Task: estimate the GW (G0W0@r2SCAN) result for Zn2Ge2AsP3 (C2).
Answer: theoretical band-gap energy 1.88 eV

Task: estimate the r2SCAN+rVV10 shifted to the HSE06 gap result for Bi2CuPaS6 (R3, No. 146).
Answer: n_o(589 nm) 3.60 and refractive index n_c at 589 nm 3.32

Q: What does DFT (r2SCAN) give for Ni5Zn2Ge (I4/mmm, No. 139)?
A: The plasma frequency ω_p is 4.83 eV, the root mean square (RMS) electron velocity on the Fermi surface is 4.44 ×10⁵ m/s, the resistivity–mean free path product (ρλ) is 9.85 ×10⁻¹⁶ Ω m², the lowest plasma frequency ω_p is 4.30 eV, the largest intraband plasma frequency is 5.75 eV and the product of resistivity and electron mean free path along the most favourable axis is 7.39 ×10⁻¹⁶ Ω m².

Q: What does r2SCAN+rVV10 give for NTe2O7 (Pnma)?
A: The average volume per atom is 14.4 A^3/atom.

Q: What does r2SCAN+rVV10 give for Y6Pt2Te3S (C2/m)?
A: The d_NN(Y–Pt) is 2.80 angstrom, the d_NN(Y–S) is 2.87 angstrom and the d_NN(Y–Te) is 3.10 angstrom.

Q: What does DFT (r2SCAN) give for Ba3Au2Sn3 (Cmcm)?
A: The d_NN(Au–Sn) is 2.80 angstrom, the d_NN(Ba–Au) is 3.42 angstrom and the d_NN(Ba–Sn) is 3.53 angstrom.

Task: estimate the DFT (r2SCAN) result for VCoGe (Pnma, No. 62).
Answer: Bader volume averaged over V sites 10.6 Å³, Bader volume averaged over Co sites 12.5 Å³ and Bader volume averaged over Ge sites 15.8 Å³

Task: estimate the DFT (r2SCAN) result for LaGdZn2As2O2 (P4mm, No. 99).
Answer: E_form -2.04 eV atom⁻¹

Q: What does DFT (r2SCAN) give for Sc6Pt5Zn (Immm, No. 71)?
A: The absorptive part of the interband relative permittivity at 3 eV is 4.6 and the absorptive part of the interband relative permittivity at 5 eV is 16.

Task: estimate the DFT (r2SCAN) result for FeNi5Rh4 (C2/m, No. 12).
Answer: d_NN(Ni–Rh) 2.51 angstrom, Ni–Ni nearest-neighbor distance 2.55 angstrom and d_NN(Fe–Rh) 2.57 angstrom

Q: What does DFT (r2SCAN) give for Ca2Au (C2/m, No. 12)?
A: The ρλ along the worst axis is 25.2 ×10⁻¹⁶ Ω m².

Task: estimate the r2SCAN shifted to the HSE06 gap result for CsNaThF6 (P-3, No. 147).
Answer: long-wavelength index of refraction 1.50, optical dielectric constant 2.26, optical constant n at 589 nm 1.51, Δn (long-wavelength limit) 0.009, birefringence (λ = 589 nm) 0.009 and Abbe coefficient 90

Task: estimate the DFT (r2SCAN) result for Ca2ScNi7P3 (I-4m2, No. 119).
Answer: calcium electric field gradient (V_zz) 1.15 ×10²¹ V/m², η of the EFG at Ca 0.01, Ca quadrupolar coupling constant C_Q (absolute value) 1.13 MHz, highest Ca NQR frequency 0.243 MHz, scandium electric field gradient (V_zz) 1.24 ×10²¹ V/m² and η of the EFG at Sc 0.00

Q: What does DFT (r2SCAN) give for TiVCo2 (P4/mmm, No. 123)?
A: The reflectance at 450 nm is 56 %, the reflectance at 550 nm is 53 %, the reflectance at 633 nm is 50 % and the reflectance at 650 nm is 49 %.

Q: What does r2SCAN shifted to the HSE06 gap give for Ba2ZnS2F2 (P-4m2, No. 115)?
A: The long-wavelength index of refraction is 2.05, the optical dielectric constant is 4.19, the optical constant n at 589 nm is 2.12, the Δn (long-wavelength limit) is 0.076, the birefringence (λ = 589 nm) is 0.093 and the Abbe coefficient is 20.

Q: What does DFT (r2SCAN) give for Sc2ZrO (Cmmm, No. 65)?
A: The unscreened free-electron (Drude) plasma energy is 2.51 eV, the lowest bare plasma energy over all polarisations is 1.66 eV, the lowest volume plasmon energy E_p is 14.09 eV, the plasmonic figure of merit −ε′/ε″ at 633 nm is 0.04, the opaque-surface solar absorptance α_sol is 45 % and the visible light transmittance of a 10 nm film is 30 %.

Q: What does DFT (r2SCAN) give for kesterite Ag2ZnSiSe4?
A: The electron DOS mass m_de is 0.14 m₀, the effective density of states in the conduction band at 300 K is 1.4e+18 cm⁻³, the CB1–CB2 separation is 1.31 eV, the hole effective mass m_p* is 1.1 m₀, the density of states effective mass of holes is 3.8 m₀ and the effective valence band density of states (300 K) is 1.8e+20 cm⁻³.

Task: estimate the DFT (r2SCAN) result for BaPt2Ga4 (Immm, No. 71).
Answer: barium electric field gradient (V_zz) -1.83 ×10²¹ V/m², η of the EFG at Ba 0.46, Ba quadrupolar coupling constant C_Q (absolute value) 10.5 MHz, highest Ba NQR frequency 5.42 MHz, gallium electric field gradient (V_zz) 1.58 ×10²¹ V/m² and η of the EFG at Ga 0.26

Task: estimate the DFT (r2SCAN) result for Cu4Au5Al (P4/mmm, No. 123).
Answer: elastic stiffness constant C11 154 GPa, elastic stiffness constant C12 154 GPa, elastic stiffness constant C13 150 GPa, elastic stiffness constant C33 182 GPa, elastic stiffness constant C44 62.5 GPa and elastic stiffness constant C66 72.6 GPa

Q: What does r2SCAN+rVV10 give for Rb3Pb2SnCl9 (P-3m1)?
A: The hole eff. mass (ab plane) is 0.18 m₀ and the hole eff. mass (c direction) is 0.20 m₀.

Task: estimate the r2SCAN+rVV10 shifted to the HSE06 gap result for Zr2TiS6 (C2/m, No. 12).
Answer: theoretical energy difference ΔE (absorption onset minus band gap) 0.34 eV, direct optical absorption onset E_onset at 10 μm⁻¹ 2.08 eV, optical absorption coefficient for vertical transitions at a wavelength of 589 nm 11 per μm and ideal solar cell efficiency for a 0.5 μm thick absorber with direct absorption only 23.5 %

Q: What does DFT (r2SCAN) give for YHfB4 (P6/mmm, No. 191)?
A: The density of states at the Fermi level with spin-orbit coupling is 0.21 per eV per atom and the cohesive energy with SOC is 6.67 eV atom⁻¹.

Task: estimate the r2SCAN+rVV10 result for CaMgTe2 (R-3m, No. 166).
Answer: electron effective mass m* 0.39 m₀

Q: What does r2SCAN+rVV10 give for MnGeS4 (C2/m, No. 12)?
A: The density of states effective mass of holes is 2.9 m₀, the effective valence band density of states (300 K) is 1.2e+20 cm⁻³ and the spacing between the uppermost valence band and the next one of like spin is 0.08 eV.